| crystal | system | functional | remark | result |
|---|---|---|---|---|
| germanium | antimony–vacancy pair (E center) (SbGe–VGe), ground-state configuration in each charge state | hybrid DFT (HSE06) | the spin is unsure | transition level above the valence band top at a hydrostatic volume change of -1.5% (-1/-2) 0.414 eV; transition level above the valence band top at a hydrostatic volume change of +1.5% (-1/-2) 0.420 eV; transition level above the valence band top at -2% biaxial strain in the (001) plane in the most favourable orientation (-1/-2) 0.314 eV; transition level above the valence band top at +2% biaxial strain in the (001) plane in the most favourable orientation (-1/-2) 0.219 eV; transition level above the valence band top at -1% strain under uniaxial stress along [110] in the most favourable orientation (-1/-2) 0.310 eV; transition level above the valence band top at +1% strain under uniaxial stress along [110] in the most favourable orientation (-1/-2) 0.381 eV |
| otherwise clean Si(001)-2×1 with rebonded SB steps | reaction Br* + H* → HBr(g) (recombinative desorption) at the two atoms of the upper terrace's last dimer (Si-Br and Ge-H), 4.73 nm² cell | RPBE//r2SCAN+rVV10 | not checked against measurements; a structure isn't fully relaxed; the steps were kept buckled, though a level form with spins is lower in some methods | reaction energy (to the adsorbed products, before desorption) 2.07 eV |